Calculated properties

According to HSE06, monoclinic strontium beryllium uranium nitride SrBeUN3 (P21/m) has a calculated energy gap of 2.69 eV.
According to r2SCAN+rVV10 shifted to the HSE06 gap, monoclinic magnesium zirconium selenide MgZrSe3 (P21/m) has a calculated absorption onset relative to the band gap of 0.37 eV, a photon energy at which the direct absorption coefficient reaches 10 μm⁻¹ of 2.27 eV, a direct-transition absorption coefficient α(589 nm) of 9.9 per μm and a photovoltaic efficiency limit of a 0.5 μm film from direct optical transitions of 22.6 %.
At the r2SCAN level, Ta3SnC2 (P63/mmc) shows a density of states at the Fermi energy including spin-orbit interaction of 0.39 per eV per atom.
At the HSE06 level, K2CdNiF6 (Fm-3m) shows a maximum absolute site-projected moment within Ni spheres of 1.76 μB.
At the r2SCAN+rVV10 level, orthorhombic diyttrium triselenide (Fddd) shows a ΔE(VB1–VB2) of 0.00 eV.
At the r2SCAN level, cubic ZrMoFe4 intermetallic (F-43m) shows a mean net atomic charge of Zr from Bader analysis of 1.50 e, a mean net atomic charge of Mo from Bader analysis of -0.06 e and a mean net atomic charge of Fe from Bader analysis of -0.36 e.
At the r2SCAN+U level, RbPuO3 (Pm-3m) shows an O 2p electron count per atom (filled states) of 4.7 and an oxygen 2p band centre (filled states only, valence band top at zero) of -2.04 eV.
At the r2SCAN level, tetragonal In2Cu2PtPdTi2 (P-4m2) shows a shortest Cu–In distance of 2.71 Å, a shortest Pd–In distance of 2.71 Å, a shortest Ti–Cu distance of 2.72 Å and a shortest Ti–Pt distance of 2.72 Å.
At the r2SCAN level, monoclinic yttrium magnesium sulfide Y5MgS6 (C2/m) shows an elastic stiffness constant C44 of 70.1 GPa, an elastic stiffness constant C55 of 73.5 GPa, an elastic stiffness constant C66 of 52.5 GPa, an elastic stiffness constant C15 of -31.2 GPa, an elastic stiffness constant C25 of 30.8 GPa and an elastic stiffness constant C35 of -1.3 GPa.
According to r2SCAN, orthorhombic copper scandium titanium sulfide CuScTiS4 (Imma) has a R(450 nm) of 27 %, a R(550 nm) of 36 %, a R(633 nm) of 40 % and a R(650 nm) of 39 %.
At the r2SCAN level, orthorhombic Ba4PdAu3 intermetallic (Pmm2) shows an imaginary part of the interband dielectric function at 3 eV of 7.2 and an imaginary part of the interband dielectric function at 5 eV of 4.8.
At the r2SCAN level, hexagonal Nb4C2SbS (P-6m2) shows a N_4d(EF) of Nb in states/(eV·Nb atom) of 0.72, a N_2p(EF) of C in states/(eV·C atom) of 0.072, a N_5s(EF) of Sb in states/(eV·Sb atom) of 0.022, a N_5p(EF) of Sb in states/(eV·Sb atom) of 0.31 and a N_3p(EF) of S in states/(eV·S atom) of 0.097.
According to r2SCAN, TiVMoRh (F-43m) has an ε′(633 nm) of -6.2 and an imaginary relative permittivity (2nk) at 633 nm of 47.
According to r2SCAN, cubic ScMgPdAl intermetallic (F-43m) has an optical absorption per unit volume of a small spherical particle in water between 400 and 700 nm of 14 μm²/μm³ and an optical absorption per unit volume of a small spherical particle in water between 700 and 1350 nm of 2.6 μm²/μm³.
According to HSE06, monoclinic C13H16N2O2 (Cc) has a calculated Eg (direct) of 4.02 eV and a calculated band gap with SOC of 4.02 eV.
At the r2SCAN+rVV10 level, Pb2Cu10O4(SeO3)4Cl7 (Cm) shows a calculated Eg (direct) of 0.78 eV and a calculated band gap with SOC of 0.62 eV.
According to r2SCAN+rVV10, triclinic C30H32N2O2S2Si2 (P-1) has an enthalpy of formation of -0.05 eV per atom.
At the r2SCAN level, orthorhombic Co2SrSbN (Cmcm) shows an average volume per atom of 16.9 Å3/atom.
According to r2SCAN, tetragonal rubidium gold hydride Rb3AuH6 (I4/mmm) has an average volume per atom of 20.3 Å3/atom.
According to r2SCAN, rhombohedral KCdN3O6 (R3) has a bulk/shear modulus ratio of 2.74, a speed of longitudinal sound waves of 4.05 km s⁻¹, a transverse sound velocity of 2.00 km s⁻¹, an average speed of sound of 2.25 km s⁻¹, a Debye temp. of 280 K and a κ_min of 0.78 W/m-K.
At the r2SCAN level, monoclinic PbAgAsS3 (P21/c) shows a mean net atomic charge of Ag from Bader analysis of 0.43 e, a mean net atomic charge of Pb from Bader analysis of 1.11 e, a mean net atomic charge of As from Bader analysis of 0.80 e and a mean net atomic charge of S from Bader analysis of -0.78 e.
At the r2SCAN level, tetragonal Ti4MnRh5 intermetallic (P4/mmm) shows an average atomic basin volume of titanium from Bader analysis of 9.4 Å^3, an average atomic basin volume of manganese from Bader analysis of 11.3 Å^3 and an average atomic basin volume of rhodium from Bader analysis of 19.5 Å^3.
According to r2SCAN+rVV10, SrGaBi (Pnma) has a distance between nearest gallium atoms of 2.67 Å, a shortest Ga–Bi distance of 2.87 Å and a shortest Sr–Bi distance of 3.33 Å.
According to r2SCAN+rVV10, monoclinic Tl2Rb2Te2Se (C2/m) has a R(450 nm) of 24 %, a R(550 nm) of 35 %, a R(633 nm) of 50 % and a R(650 nm) of 51 %.